DFT results

crystal	space group	system	functional	remark	result
(11$\bar{2}$0)-oriented NiPd surface	P3m1, trigonal	6.6 Å thick	HSE	doubtful: the run may have ended in a false, metastable or unconverged electronic or spin state	DOS near E$_F$ (about ±0.2 eV) 0.222 states/eV per atom; near-E$_F$ spin polarization 7.62 %; highest spin moment of any atom 1.189 μ_B
TiTa2Nb2	C2/m	(110) surface, 4.3 Å film	r²SCAN	-	DOS near E$_F$ (about ±0.2 eV) 1.298 states/eV per atom
(110)-oriented cubic double perovskite MoYBa$_2$O$_6$ surface	-	5.9 Å thick	LDA	-	DOS near E$_F$ (about ±0.2 eV) 0.593 states/eV per atom
Au$_2$MgCa	-	film with its surfaces parallel to the (10$\bar{1}$0) planes, roughly 9 angstroms thick, using the ordered phase's crystallographic axes	LDA	-	DOS near E$_F$ (about ±0.2 eV) 0.421 states/eV per atom
Zn$_2$Pd$_2$Ca	I4/mmm, tetragonal	-	r²SCAN+D3(BJ)-ATM	-	DOS near E$_F$ (about ±0.2 eV) 0.318 states/eV per atom
(110)-oriented Ru$_2$MoTi$_3$ surface	P4/mmm, tetragonal	8.7 Å thick	BLYP	-	DOS near E$_F$ (about ±0.2 eV) 0.930 states/eV per atom
Nb5Te	Cmmm	-	TASK	-	DOS near E$_F$ (about ±0.2 eV) 0.581 states/eV per atom
(100)-oriented CuCsF$_3$ surface	P4/mbm, tetragonal	12.9 Å thick	GGA-PBEsol	-	DOS near E$_F$ (about ±0.2 eV) 0.201 states/eV per atom; near-E$_F$ spin polarization 4.39 %; highest spin moment of any atom 0.147 μ_B